Simulation summary

Within DFT (r2SCAN), GeC₃F in P3̄m1, trigonal is found to have a theoretical density of 2.72 g/cm³, a formation energy ΔE_cp relative to the most competing phases of 88 meV/atom, a crystal binding energy relative to isolated atoms of 6.08 eV/atom and a DOS(E_F) of 0.06 per eV per atom.
FeGeS in Pmn2₁, orthorhombic was studied in DFT (r2SCAN), where its theoretical density equals 6.33 g/cm³, its formation energy ΔE_cp relative to the most competing phases equals 162 meV/atom and its crystal binding energy relative to isolated atoms equals 4.04 eV/atom.
Within DFT (r2SCAN), La₃Mg in I4/mmm, tetragonal is found to have a theoretical density of 5.48 g/cm³, a crystal binding energy relative to isolated atoms of 3.42 eV/atom and a DOS(E_F) of 1.178 per eV per atom.
GaSi2 in R-3m was studied in DFT (r2SCAN), where its theoretical density equals 3.35 g/cm³, its formation energy ΔE_cp relative to the most competing phases equals 103 meV/atom, its crystal binding energy relative to isolated atoms equals 3.96 eV/atom and its DOS(E_F) equals 0.16 per eV per atom.
Within r²SCAN+rVV10, Hf2MoTe2 in I4/mmm is found to have a theoretical density of 10.10 g/cm³, a formation energy ΔE_cp relative to the most competing phases of 39 meV/atom, a crystal binding energy relative to isolated atoms of 5.51 eV/atom and a DOS(E_F) of 0.39 per eV per atom.
Within r²SCAN+D4, HfSe in P4/nmm, tetragonal is found to have a theoretical density of 10.76 g/cm³, a formation energy ΔE_cp relative to the most competing phases of 156 meV/atom and a DOS(E_F) of 0.46 per eV per atom.
Within DFT (r2SCAN), Th3P4-type Ti3N4 in I-43d is found to have a theoretical density of 5.18 g/cm³, a formation energy ΔE_cp relative to the most competing phases of 230 meV/atom and a crystal binding energy relative to isolated atoms of 6.21 eV/atom.
Within DFT (r2SCAN), Hf₂ZrB₄ in Immm, orthorhombic is found to have a theoretical density of 9.90 g/cm³, a formation energy ΔE_cp relative to the most competing phases of 19 meV/atom, a crystal binding energy relative to isolated atoms of 7.08 eV/atom and a DOS(E_F) of 0.24 per eV per atom.
Fe₃Co₂NiSi₂ in Amm2, orthorhombic was studied in DFT (r2SCAN), where its theoretical density equals 7.44 g/cm³, its formation energy ΔE_cp relative to the most competing phases equals 190 meV/atom, its crystal binding energy relative to isolated atoms equals 4.87 eV/atom and its DOS(E_F) equals 0.51 per eV per atom.
Within DFT (r2SCAN), Cs₂AlTe₂I in I4̄m2, tetragonal is found to have a theoretical density of 4.63 g/cm³, a formation energy ΔE_cp relative to the most competing phases of 68 meV/atom and a crystal binding energy relative to isolated atoms of 3.00 eV/atom.
Cs₂CuVTe₃S in Pbcm, orthorhombic was studied in DFT (r2SCAN), where its theoretical density equals 4.50 g/cm³ and its crystal binding energy relative to isolated atoms equals 3.34 eV/atom.
TlTiVO₅ in P2₁2₁2₁, orthorhombic was studied in r²SCAN+U, where its theoretical density equals 5.92 g/cm³ and its formation energy ΔE_cp relative to the most competing phases equals 30 meV/atom.
ScZr2 in R-3m was studied in DFT (r2SCAN), where its theoretical density equals 5.27 g/cm³, its formation energy ΔE_cp relative to the most competing phases equals 62 meV/atom, its crystal binding energy relative to isolated atoms equals 5.09 eV/atom and its DOS(E_F) equals 1.19 per eV per atom.
Within DFT (r2SCAN), Si₃H₄ in P2₁, monoclinic (no spin) is found to have a theoretical density of 1.33 g/cm³ and a crystal binding energy relative to isolated atoms of 3.30 eV/atom.
Within DFT (r2SCAN), B₄AsP₃ in I4̄2m, tetragonal is found to have a theoretical density of 3.61 g/cm³, a formation energy ΔE_cp relative to the most competing phases of 13 meV/atom and a crystal binding energy relative to isolated atoms of 5.11 eV/atom.
Within r²SCAN+rVV10, Al₂W₃(PO₄)₂S₆ in P321, trigonal is found to have a theoretical density of 4.82 g/cm³, a formation energy ΔE_cp relative to the most competing phases of 32 meV/atom and a crystal binding energy relative to isolated atoms of 5.87 eV/atom.